Boltzmann equation in r²SCAN+U run on Mg3NiO4 (Pm-3m), temperature: 300 finished: mean width of the phonons, as a share of their frequency, at 300 K by the Boltzmann equation in r2SCAN+U = 0.90 %, share of the lattice thermal conductivity that is tunnelling between modes at 300 K by the Boltzmann equation in r2SCAN+U = 2.00 %
Boltzmann equation in r²SCAN+U run on MgFe2O4 (Fd-3m), temperature: 300 finished: mean width of the phonons, as a share of their frequency, at 300 K by the Boltzmann equation in r2SCAN+U = 1.71 %, share of the lattice thermal conductivity that is tunnelling between modes at 300 K by the Boltzmann equation in r2SCAN+U = 3.25 %
Boltzmann equation in r²SCAN+U run on Cu2InMoO4 (R-3m), temperature: 300 finished: mean width of the phonons, as a share of their frequency, at 300 K by the Boltzmann equation in r2SCAN+U = 0.87 %, share of the lattice thermal conductivity that is tunnelling between modes at 300 K by the Boltzmann equation in r2SCAN+U = 0.62 %
Boltzmann equation in r²SCAN+U run on gamma-Ni2O4Si, temperature: 300, grain: 20 finished: mean width of the phonons, as a share of their frequency, at 300 K by the Boltzmann equation in r2SCAN+U = 0.98 %, share of the lattice thermal conductivity that is tunnelling between modes at 300 K by the Boltzmann equation in r2SCAN+U = 1.62 %
Boltzmann equation in r²SCAN+U run on CsNiO2 (P-1, No. 2), temperature: 300 finished: mean width of the phonons, as a share of their frequency, at 300 K by the Boltzmann equation in r2SCAN+U = 2.30 %, share of the lattice thermal conductivity that is tunnelling between modes at 300 K by the Boltzmann equation in r2SCAN+U = 22.17 %
Boltzmann equation in r²SCAN+U run on trirutile O6Ta2V, temperature: 300, grain: 50 finished: mean width of the phonons, as a share of their frequency, at 300 K by the Boltzmann equation in r2SCAN+U = 2.03 %, share of the lattice thermal conductivity that is tunnelling between modes at 300 K by the Boltzmann equation in r2SCAN+U = 5.44 %
Boltzmann equation in r²SCAN+U run on FeAl(BO3)2 (R-3), temperature: 300, grain: 20 finished: mean width of the phonons, as a share of their frequency, at 300 K by the Boltzmann equation in r2SCAN+U = 0.80 %, share of the lattice thermal conductivity that is tunnelling between modes at 300 K by the Boltzmann equation in r2SCAN+U = 1.00 %
Boltzmann equation in r²SCAN+U run on BaFFeKO5W (C2, No. 5), temperature: 300 finished: mean width of the phonons, as a share of their frequency, at 300 K by the Boltzmann equation in r2SCAN+U = 2.40 %, share of the lattice thermal conductivity that is tunnelling between modes at 300 K by the Boltzmann equation in r2SCAN+U = 8.69 %